{"compound": "trigonal B2NP", "space_group": "#156", "system": "(11-20) face, thickness t = 7.2 Å", "method": "DFT (PBEsol)", "electron affinity (EA) [eV]": 3.99}
{"compound": "scheelite-type HfGeO4", "system": "Nb_Hf, 1 out of 4", "method": "DFT (PBE)", "cell parameter a [Å]": 4.892, "lattice constant c [Å]": 10.50, "average distance from the dopant site to its 8 nearest neighbors [Å]": 2.184, "change in cell volume per atom [%]": -0.721}
{"compound": "cubic LiLu2Pt", "space_group": "#225", "system": "(110) face, thickness t = 7.2 Å", "method": "DFT (PBEsol)", "vacuum work function [eV]": 3.48}
{"compound": "MoReS4", "space_group": "Cm", "method": "DFT (LDA)", "N(E) within ~0.2 eV of EF [states/eV per atom]": 0.432}